Calculated properties

non-SCC DFTB+LJ (tight binding) gives h-boron nitride (uniaxial [0001] strain of -0.75%) a conduction-band effective mass of 0.57 mₑ.
DFT (PBEsol) predicts that a sheet of GeSb2SeTe3 (remark: doubtful) has an electron affinity of 4.51 eV.
DFT (PBE) gives Y$_2$FeAlO$_6$ in #225 a volume per atom of 10.3 A^3/atom.
DFT (PBE) predicts that Pt5B4 in P63/mmc (on the lattice of Rh5B4) has a density of states within about 0.4 eV of the Fermi energy of 0.380 states/eV per atom.
MACE-MPA-0 (machine-learned potential) gives TiWMoSi$_6$ in #42 a B$_0$ of 222 GPa.
PET-MAD-S 1.6 (machine-learned potential) gives ordered Ge$_{0.5}$Sn$_{0.5}$TaC in #156 a volume per atom of 17.1 A^3/atom.
HSE06@PBE predicts that ordered NaTa$_{0.5}$Nb$_{0.5}$O$_3$ in #146 ((0001)-plane biaxial strain: +1%) has a calculated band gap E$_g$ of 6.19 eV.
DFT (PBE) gives ZrTiNbN$_3$ in #44 (+1.6% (001) biaxial strain, out-of-plane dimension fixed) (remark: doubtful) a total energy per atom referenced to zero strain of 10.34 meV atom⁻¹.
DFT (PBEsol) predicts that CdAl2Se2Te2 in C2 (-3% biaxial strain in the (001) plane) has a cell parameter a of 8.054 Å, a b-axis length of 10.82 Å, a unit-cell parameter c of 5.946 Å, a D$_{calc}$ of 4.995 g/cm³, a mean nearest-neighbor separation of 2.490 Å and a smallest first-neighbour distance of aluminum of 2.396 Å.
optB88-vdW predicts that Cs2PtH3F3 in Fmm2 has a volume per atom of 19.0 A^3/atom.
MACE-MPA-0 (machine-learned potential) predicts that ordered Mg$_{0.5}$Hg$_{0.5}$O in #156 has a B$_0$ of 84 GPa.
PBEsol+D3(BJ) predicts that LiC in #71 ((010)-plane biaxial strain: +2%) has a conduction-band effective mass of 0.56 mₑ.
r²SCAN+rVV10 predicts that Ba$_2$BiSbO$_6$ in #225 has a calculated minimum vertical band gap of 3.096 eV.
MACE-MPA-0 (machine-learned potential) predicts that ordered In$_{1.5}$Al$_{0.5}$O$_3$ in #8 has a ΔH$_f$ of -1.95 eV/atom.
DFT (PBEsol) predicts that IrPt$_2$NiSi$_4$ in #6 ((001)-plane biaxial strain: -4.5%) has a d$_{max}$ from Ni to its first coordination shell of 2.916 Å and an ε$_{zz}$ (z normal to the (001) plane) of 4.591 %.
DFT-LDA gives YGaN$_2$ in #156 an elastic tensor component C$_{33}$ of 193.1 GPa, an elastic tensor component C$_{44}$ of 28.97 GPa, a ν$_H$ of 0.374, a longitudinal wave speed c$_L$ in a polycrystal of 5.878 km/s, a shear sound speed (polycrystalline) of 2.640 km/s and a θ$_D$^el of 365.7 K.